CuAg (P6̄m2) / WC / mean density of states in a window of roughly ±0.2 eV centred on EF: 0.313 states/eV per atom / mean Fermi velocity ⟨vF⟩: 11.02 10⁵ m/s
CaAl₂La (Fm3̄m) / vdW-DF-cx / mean density of states in a window of roughly ±0.2 eV centred on EF: 0.721 states/eV per atom / mean Fermi velocity ⟨vF⟩: 4.473 10⁵ m/s
MgY₄Zn₂Al (R3̄m) / LDA / mean density of states in a window of roughly ±0.2 eV centred on EF: 1.033 states/eV per atom
LaMg₂Zn₂ (C2/m) / WC / mean density of states in a window of roughly ±0.2 eV centred on EF: 0.636 states/eV per atom / free-carrier plasma energy averaged over all directions: 4.108 eV / mean ρ0 × λ over crystal directions: 16.23 10⁻¹⁶ Ω m²
TaSn₃S₅Te₂Se (Pm) / rVV10 / incompressibility: 29 GPa
ZrTeS₄ (C2/m) / PET-OMAD-S+D3(BJ) (machine-learned potential) / E_f: -0.88 eV atom⁻¹
Mg₂NbPd₃ (P4/mmm), +1% biaxial strain in the (100) plane / r2SCAN / calculated bandgap energy: 0.00 eV
Al₂PAs (P3m1), -1.5% uniaxial strain along [0001] / PBEsol / calculated bandgap energy: 1.56 eV
D022 MoNi₃ / vdW-DF2 / E_f: -0.06 eV atom⁻¹
Rb₂LiBi (Cmcm) / r2SCAN / cell volume per atom: 41.6 Å3/atom
ZnCd₄S₂Se₃ (R3m) / DD-r²SCANH / calculated bandgap energy: 1.96 eV
Cu₂CaSnSe₃S (Cm) / LDA (remark: doubtful: it includes the strain energy of another functional's geometry) / E_f: -0.66 eV atom⁻¹